First-principles data

CaGa3Si (I4mm), (100) surface, 4.5 Å film; PBE+D3 (remark: doubtful: it includes the strain energy of another functional's geometry); surface energy σ: 0.82 J/m2
LuPd3(111) (Pm-3m), 9.3 Å film; rev-vdW-DF2 (remark: doubtful: it includes the strain energy of another functional's geometry); surface energy σ: 1.75 J/m2
CoAgAl2(110) (P4/mmm), 4.1 Å film; DFT (LDA) (remark: doubtful: it includes the strain energy of another functional's geometry); surface energy σ: 1.83 J/m2
W2CSi(11-20) (P-6m2), 5.9 Å film; PET-MAD-S 1.6 (machine-learned potential); surface energy σ: 3.05 J/m2
W2MoSi6(100) (Fmmm), 6.8 Å film; WC (remark: doubtful: it includes the strain energy of another functional's geometry); surface energy σ: 2.56 J/m2
PbZnS2(010) (Cm), 7.6 Å film; PW91 (remark: doubtful: the cells may differ in a second way, such as a distortion that only some of them made, so their differences needn't come from the stated change); surface energy σ: -0.03 J/m2
CdZn4STe4 (Imm2), (100) surface, 8.7 Å film; DFT-PBE; surface energy σ: 0.24 J/m2
TiAlN2(11-20) (P3m1), 6.3 Å film; DFT (LDA) (remark: doubtful: it includes the strain energy of another functional's geometry); surface energy σ: 1.93 J/m2
AuNiPdSn (P3m1), (11-20) surface, 6.0 Å film; DFT (r2SCAN) (remark: doubtful: it includes the strain energy of another functional's geometry); surface energy σ: 1.09 J/m2
HfTaC2 (P4/mmm), (110) surface, 4.6 Å film; BLYP (remark: doubtful: it includes the strain energy of another functional's geometry); surface energy σ: 1.38 J/m2
IrCoSi2(001) (P21), 4.6 Å film; MACE-MPA-0+D3(BJ) (machine-learned potential); surface energy σ: 2.33 J/m2
MgO(110), 7.5 Å film; LDA (VWN) (remark: doubtful: it includes the strain energy of another functional's geometry); surface energy σ: 2.48 J/m2; vs observed: MgO (Fm-3m): surface energy = 1.2 J/m² (298 K)